Computed values

With PET-OMAD-S (machine-learned potential), we obtain for Cd2Zn3Ga3 (R32) an E_form of 0.1 eV atom⁻¹.
With DFT (LDA), we obtain for AlB4Sb3As2 (R3m) (remark: doubtful: it includes the strain energy of another functional's geometry) an E_form of 0.3 eV atom⁻¹.
With AM05, we obtain for NbMoSn2S8 (C2/m) (remark: doubtful: it includes the strain energy of another functional's geometry) an E_form of -0.6 eV atom⁻¹.
Calculations on Fr3Bi (P63/mmc) with PET-MAD-S 1.6 (machine-learned potential) yield an E_form of -0.3 eV atom⁻¹.
Calculations on BaSiN2O8 (C2/m) with SevenNet-0 (machine-learned potential) yield an E_form of -1.1 eV atom⁻¹.
With RPA@r2SCAN, we obtain for RuZrNbN2 (R3m) an E_form of -0.8 eV atom⁻¹.
With DFT-PBEsol, we obtain for TaWCo2 (P21/m) an E_form of -0.1 eV atom⁻¹.
Calculations on Sc5In4Ga (P4/mmm) with OFR2 (remark: doubtful: it includes the strain energy of another functional's geometry) yield an E_form of -0.5 eV atom⁻¹.